DFT results

the aqueous cleavage of the Si-O bond of Si(OSiH3)2F-OSiH3 (a cluster model of SiO2) by NH3 (3 further explicit waters, etchant at 1 mol/L, associative path) was studied in PBE0-D3(BJ)/SMD//B3LYP-D4 (remark: this method missed its lab check; the vibrations don't confirm a saddle), where its ΔG_TS4 relative to the sum of the isolated reactants (Si-O scission, T = 25 °C) equals 74.8 kJ mol⁻¹.
The reaction Al-O + NH3 → Al-NH2 + H-O of one molecule with one Al-O bond in amorphous Al2O3 (at one 1.77 Å bond picked as typical, with the attacked Al bonded to 4 O, and the leaving O to 3 Al at angles of 115° and 118° to the bond) was studied in r²SCAN+rVV10 (remark: a learned potential made the glass; other bonds change too; the attacked bond doesn't fully break), where its zero-point contribution to the energy of reaction (referenced to the isolated molecule and pristine glass) equals 0.11 eV.
A Ga atom (bonded to 4 O; 3.91 Å from the defect) at interstitial H (charge -1; as H on metal; nearest metals In at 1.9 Å, In at 1.9 Å, Ga at 2.7 Å, Ga at 2.8 Å and Ga at 3.3 Å) in amorphous ternary oxide containing indium and gallium in a mole ratio of 1 to 2 was studied in HSE06 on r²SCAN geometries (remark: such values missed their lab check; a learned potential made the glass; usually not the lowest form at this charge), where its ⁷¹Ga quadrupole coupling constant (C_Q) equals 14.1 MHz.
Within r²SCAN+rVV10, aminated monoclinic HfO2(001), with 3.8 bridging NH2 and 3.8 bridging OH per nm², after adsorbing 7.6 HF per nm² (1.05 nm² cell) (remark: a rebuilt layer, which a real surface needn't reach; the starting surface has a lower form) is found to have a vacuum-referenced valence-band maximum (VBM) of the slab of -4.97 eV and a conduction band edge position of the slab vs. vacuum of -0.91 eV.
Within HSE, F_{i}–C_{Si} in diamond cubic Si [No. 227] (Q = 0, S = 1/2, point group ~Cs) (remark: this charge is never the stable one; probably depends on the cell's size) is found to have a sum of C atomic spin populations of 0.03 electrons, a sum of F atomic spin populations of 0.02 electrons and a sum of Si atomic spin populations of 0.95 electrons.
threefold-coordinated Si atom bonded to two N and one O, close to the Si2N2O/Si(001) interface (3.5 Å into the amorphous Si2N2O from interface 1, total charge 0, reaction: Si-H + HF → Si-F + H2) was studied in HSE (remark: one path at one site in one model; the products have a lower arrangement; not checked against measurements), where its energy of the final state with respect to the neutral passivated site alone and a free HF molecule equals -0.25 eV.
Within a collision-limit estimate on r²SCAN-D4//PBE0-D3(BJ), the gas-phase reaction La(C5Me5)3 → La(C5Me5)2 + C5Me5 (remark: not checked against measurements; the functionals disagree widely) is found to have a common logarithm of an upper bound on the high-pressure-limit rate constant in s⁻¹ at 200 °C of -4.8, a common logarithm of an upper bound on the high-pressure-limit rate constant in s⁻¹ at 300 °C of 0.2 and a common logarithm of an upper bound on the high-pressure-limit rate constant in s⁻¹ at 400 °C of 3.7.
the gas-phase dissociation ZnCl(iPr-amd) → Zn(iPr-amd) + Cl (iPr-amd: N,N'-diisopropylacetamidinato) was studied in ωB97M-V//ωB97X-D3(BJ) (remark: not checked against measurements), where its bond dissociation energy (BDE) at 0 K equals 4.73 eV.
Al adatom on free-standing 1L 1H-MoSe2 with a V_Mo + 3V_Se defect complex of adjacent sites, cut from the upper face was studied in RPBE on r²SCAN+rVV10 geometries (remark: not checked against measurements; leaving the opening costs more), where its through-sheet diffusion barrier from above, starting at the landing site equals 0.44 eV.
perovskite CaTiO3 with 1 Ti replaced by Ga and 1 O by F in a supercell of 8 formula units (most stable configuration found, fully relaxed, P1 symmetry, pseudocubic a ≤ b ≤ c) was studied in DFT-LDA (remark: not checked against measurements; functionals disagree on how polar it is; the cell is polar, so this may be a frozen ferroelectric's response; includes local shifts around the defects), where its ionic polarization P_ion (nominal charges) equals 3.0 μC/cm2.
Within r²SCAN+rVV10, the band of the Si-O stretch of OH bonded to Hf and Si (mixed with the motion of the slab's own bonds; one mode per cell) at the reacting site after the step O-H* + HfCl4 → O-HfCl3* + HCl on alpha-cristobalite SiO2 (101) surface carrying 4.9 × 10¹⁴ single silanols/cm² (cell covering 1.6 square nanometres) (remark: such values missed their lab check in r2SCAN+rVV10; the product may have lower forms; less sure, as it couples to atoms that were held) is found to have a harmonic frequency of 829 cm-1 and a harmonic frequency with H replaced by D of 809 cm-1.
Within LAK on r²SCAN geometries, an H that isn't a hydroxyl's at interstitial H (charge 0; with a neutral H atom or a hole on O) in InGaZnO4 (amorphous, low density, 5.24 g/cm³) (remark: a learned potential made the glass; such forms are almost never the stable ones; some sites ionize in HSE06) is found to have a ¹H hyperfine Fermi contact term (7-site average) of 942 MHz, a ¹H hyperfine Fermi contact term (minimum over 7 sites) of 695 MHz, a maximum isotropic ¹H hyperfine coupling constant over 7 sites of 1220 MHz and a site-to-site variation in the isotropic ¹H hyperfine coupling (1σ, 7 sites) of 201 MHz.
wurtzite Al0.75Sc0.25N with Be on 18.8% of the cation sites and compensating vacancies on 6.25% of the N sites (0 GPa, Al27Sc12Be9N45 quasirandom supercell, single configuration) was studied in HSE (remark: not checked against measurements), where its a lattice parameter equals 3.245 Å and its cell parameter c equals 4.799 Å.
HF adsorbed on the (010) surface of NiSi with mixed Ni/Si termination (lattice parameters b < a < c) was studied in rev-vdW-DF2, where its F-H bond length of the adsorbed species equals 0.95 Å.
Within RPBE//rev-vdW-DF2, Al(CH3CH(CH2)CH3)Cl2 adsorbed on Al/Rh-terminated RhAl(110) (remark: the same calculation in rev-vdW-DF2 missed its lab check on binding energies) is found to have an adsorption free energy in the harmonic approximation at 200 °C and 10 Pa of 0.74 eV, an adsorption free energy in the harmonic approximation at 300 °C and 10 Pa of 1.03 eV and an adsorption free energy in the harmonic approximation at 400 °C and 10 Pa of 1.31 eV.
thermal ALD of CuAl2 on Al-terminated θ-CuAl2(001) from Cu(P(CH3)3)(acac), then Al(CH3CH(CH2)CH3)3 (doses: 10 Pa for 2 s then 100 Pa for 10 s, with 5 s purges, acac: acetylacetonate) was studied in a mean-field microkinetic model on r²SCAN+rVV10//rev-vdW-DF2 (worse than guessing on published processes) (remark: this model missed its lab check; the precursor already loosens a ligand as it lands; the model has no sink for the precursor's carbon, so any that stays limits growth; saturation is unsure, as dense layers rebuild the surface; no growth of CuAl2, with solid C favoured; that may be false, as this functional puts deposition too far uphill; the co-reactant alone keeps depositing its own metal; not yet steady), where its net growth per cycle of aluminum at a deposition temperature of 400 °C equals 0.11 atoms/nm² and its net growth per cycle of copper at a deposition temperature of 400 °C equals 0.098 atoms/nm².
Within HSE06 on r²SCAN geometries, a Zn atom (bonded to 4 O; 2.45 Å from the defect) at interstitial H (charge -1; as a hydroxyl; nearest metals Zn at 2.4 Å, Ga at 2.5 Å, Zn at 2.6 Å, Ga at 2.7 Å and Zn at 2.7 Å) in amorphous In-Ga-Zn oxide (In:Ga:Zn = 1:2:1) (remark: such values missed their lab check; a learned potential made the glass; it may ionize in a larger cell; metals trap two of the electrons, and in HSE06 such forms are almost never as stable as charge +1) is found to have a zinc-67 quadrupolar coupling C_Q of 16.9 MHz.
ruthenium replacing nickel at a Σ5 (310)[001] symmetrical tilt boundary in CsCl-structured NiAl (segregant areal density 1.29 nm^-2) was studied in LAK + Landauer transport (remark: the same calculation in r2SCAN missed its lab check on pure metals' clean boundaries; may not be converged), where its RA_doped − RA_clean equals 0.032 fΩ m², its area-specific resistance equals 0.627 fΩ m², its R̄ equals 38.5 % and its Landauer conductance per unit area equals 0.6139 ×10¹⁵ S/m².
Within rev-vdW-DF2, an ordered monolayer of the carboxylic acid C13H10O2 (R-COOH → RCOO* + ½ H2, R = biphenyl-4-yl) on bare Cu(111) surface (remark: this kind of calculation missed its lab check) is found to have a packing density with the lowest energy per molecule among 3.64, 4.55 and 5.21 of 4.55 molecules/nm².
The reaction Si-OH + HF → Si-F + H2O of one molecule with one Si-OH bond in amorphous SiO2 with one OH group to six Si (modelled as Si36O75H6) (at one 1.61 Å bond picked as typical, with the attacked Si bonded to 4 O, and the leaving O to 1 H and 1 Si at an angle of 119° to the bond) was studied in rev-vdW-DF2 on r²SCAN+rVV10 geometries (remark: the same calculation in r2SCAN+rVV10 missed its lab check on reaction energies; the glass is a bond-switching model), where its energy of reaction (referenced to the free gas and pristine glass, with the byproduct desorbed to the gas phase, negative when favorable) equals -0.24 eV.
Within r²SCAN-D4//ωB97X-D3(BJ), the gas-phase dissociative ionization e⁻ + GaMeF → GaMe + F⁺ + 2 e⁻ (remark: not checked against measurements) is found to have a thermochemical threshold at 0 K of 21.77 eV.
CH2CNC on Co(0001) was studied in optB88-vdW//rev-vdW-DF2 (remark: the same calculation in rev-vdW-DF2 missed its lab check), where its formation energy relative to CH4(g), NH3(g) and H2(g) equals 4.77 eV.
The etch step *AlF2 + HCl(g) → *AlF2-Cl + H (on 1 N) (HCl splitting its H-Cl bond) on AlN(0001), with three F for every four top Al atoms (simulation cell with a 1.00 nm² cross-section parallel to the surface) was studied in r²SCAN+rVV10 (remark: the polar slab has an unscreened field; the saddle covers only a later part of the step), where its ZPE correction to Ea (from the adsorbed state) equals -0.05 eV and its ZPE correction to ETS (referenced to separated reactants) equals 0.02 eV.
Within r²SCAN, cleavage on the (110) plane of Al [Fm-3m] (cut between atomic planes 1.41 Å apart) is found to have a cohesive stress at a rigid separation of 0.15 Å of 7.41 GPa, a cohesive stress at a rigid separation of 0.3 Å of 11.6 GPa, a cohesive stress at a rigid separation of 0.45 Å of 13.6 GPa, a cohesive stress at a rigid separation of 0.6 Å of 14.0 GPa, a cohesive stress at a rigid separation of 0.8 Å of 13.0 GPa and a cohesive stress at a rigid separation of 1.05 Å of 10.7 GPa.
Within PBE0-D3(BJ)//ωB97X-D3(BJ), the I⁻ + SeI⁺ ion-pair channel of gas-phase SeI2 under electron impact (remark: not checked against measurements) is found to have a thermochemical threshold at 0 K of 7.34 eV.
Within ωB97M(2)//PBE0-D3(BJ), the gas-phase reaction SiI3OCH(CH3)2 → CH3CHCH2 + SiI3OH (remark: the same calculation in ωB97M-V missed its lab check on main-group barriers) is found to have a single-step activation enthalpy at 298 K of 218.6 kJ mol⁻¹.
F atom elimination from RuOF4 upon gas-phase electron capture to leave the RuOF3⁻ anion was studied in CCSD(T)//ωB97X-D3(BJ) (remark: not checked against measurements; some of this molecule's thresholds have a large triples correction; a ground state's spin is unsure), where its thermochemical threshold at 0 K equals -0.58 eV.
Within RPBE//rev-vdW-DF2, the reaction MoO(OH)* + H* → MoO* + H2O* on Mo(110) (remark: this method puts whole depositions too far uphill) is found to have a ΔE_rxn (species adsorbed separately) of 1.44 eV.
gamma′-Ni3Al was studied in RPBE//rev-vdW-DF2, where its heat of formation equals -0.4 eV/atom. As measured, it has a formation enthalpy of -150.8 kJ/mol (α').
Within scalar-relativistic r²SCAN, an isolated neutral P–La atom pair (most stable electronic state found, plus sign indicates excess positive charge on the La side) is found to have a dipole moment at a separation of 1.2 Å of 3.04 D, a dipole moment at a separation of 1.3 Å of 2.10 D, a dipole moment at a separation of 1.4 Å of 2.93 D, a dipole moment at a separation of 1.5 Å of 3.13 D, a dipole moment at a separation of 1.6 Å of 2.55 D and a dipole moment at a separation of 1.8 Å of 3.92 D.
The reaction HfCpCl3 → C5H4Cl3Hf* + H* (by C-H scission; HfCpCl3 = trichloro(cyclopentadienyl)hafnium) on clean Ru(0001) surface (cell footprint 1.01 nm²) was studied in RPBE//r²SCAN+rVV10 (remark: r2SCAN+rVV10 missed its lab check on barriers; the adsorbed molecule has a nearly broken bond), where its energy barrier with respect to the adsorbed state equals 1.15 eV.
Within r²SCAN-D4//ωB97X-D3(BJ), gaseous CoCl2(OH2) (name: aquadichlorocobalt) (remark: not checked against measurements; an electronic state is unsure) is found to have a vertical electron detachment energy of the weakly bound anionic fragment complex of 3.08 eV.